Simulation summary

| compound | space group | theory | result |
|---|---|---|---|
| HgCdSnS4 | I-4 | r2SCAN+rVV10 | bulk elastic modulus 36 GPa |
| In7As5S3 | R3m | r2SCAN+rVV10 | total magnetic moment per atom 0.00 μB/atom |
| Cu₅O₁₀As₂ | P1̄, triclinic | r2SCAN+U | bulk elastic modulus 92 GPa |
| NiCuF₆ | P1̄, triclinic | r2SCAN+U | maximum on-site magnetic moment 1.19 μB; μ_0M_s 0.14 T; magnetic energy difference ΔE = E_other − E_FM (lowest-energy other order) -68 meV per magnetic atom |